{"formula": "orthorhombic LaIrAl₂", "sg": "#63", "xc": "DFT-r2SCAN", "electrons per atom (filled shells, Al 3p)": 2.1, "band centre from the Fermi level (filled shells, Al 3p) [eV]": -3.04}
{"formula": "Au5Al3", "sg": "P4/mmm", "xc": "DFT-r2SCAN", "plasma frequency [eV]": 6.61, "rms Fermi velocity [×10⁵ m/s]": 11.1, "resistivity times mean free path [×10⁻¹⁶ Ω m²]": 13.4, "lowest plasma frequency [eV]": 4.07, "highest plasma frequency [eV]": 7.57, "resistivity times mean free path along best axis [×10⁻¹⁶ Ω m²]": 10.5}
{"formula": "tetragonal CaCu₅In", "sg": "#119", "xc": "DFT-r2SCAN", "field gradient Vzz (Ca) [×10²¹ V/m²]": -1.31, "field gradient's asymmetry (Ca)": 0.00, "quadrupole coupling size (Ca) [MHz]": 1.30, "highest NQR line (Ca) [MHz]": 0.278, "field gradient Vzz (In) [×10²¹ V/m²]": -3.14, "field gradient's asymmetry (In)": 0.00}
{"formula": "orthorhombic Cu₂Mn₂O₇", "sg": "#43", "xc": "r2SCAN+U", "electrons per atom (filled shells, Cu 3d)": 9.2, "band centre from the valence band top (filled shells, Cu 3d) [eV]": -3.55, "electrons per atom (filled shells, Mn 3d)": 4.8, "band centre from the valence band top (filled shells, Mn 3d) [eV]": -4.49, "electrons per atom (filled shells, O 2p)": 4.9, "band centre from the valence band top (filled shells, O 2p) [eV]": -3.54}
{"formula": "CuPtPS2", "sg": "Cmc21", "xc": "r2SCAN with spin–orbit coupling", "valence spin splitting [meV]": 0.00, "valence spin splitting coefficient α [eV Å]": 0.14, "conduction spin splitting [meV]": 82}
{"formula": "orthorhombic YAg", "sg": "#62", "xc": "DFT-r2SCAN", "mean Bader charge (Y) [e]": 1.59, "mean Bader charge (Ag) [e]": -1.59}
{"formula": "SrCaGa2Sn2", "sg": "P63/mmc", "xc": "DFT-r2SCAN", "states at the Fermi level [per eV per atom]": 0.093}
{"formula": "orthorhombic Sr₄FeIrO₈", "sg": "#65", "xc": "r2SCAN+U", "plasma frequency [eV]": 1.08, "rms Fermi velocity [×10⁵ m/s]": 1.14, "resistivity times mean free path [×10⁻¹⁶ Ω m²]": 66.2, "lowest plasma frequency [eV]": 0.72, "highest plasma frequency [eV]": 1.24, "resistivity times mean free path along best axis [×10⁻¹⁶ Ω m²]": 56.5}
{"formula": "rhombohedral K₂BaCe₃O₈", "sg": "#160", "xc": "DFT-r2SCAN", "distance to the next valence band [eV]": 0.02}
{"formula": "Sr4Pd3Au", "sg": "Pmm2", "xc": "DFT-r2SCAN", "reflectance (450 nm) [%]": 44, "reflectance (550 nm) [%]": 48, "reflectance (633 nm) [%]": 49, "reflectance (650 nm) [%]": 49}
{"formula": "NbMoB", "sg": "Cmcm", "xc": "DFT-r2SCAN", "energy of formation [eV/atom]": -0.56}
{"formula": "rhombohedral SrPdSn₂", "sg": "#166", "xc": "DFT-r2SCAN", "calculated band gap with spin-orbit coupling [eV]": 0.00}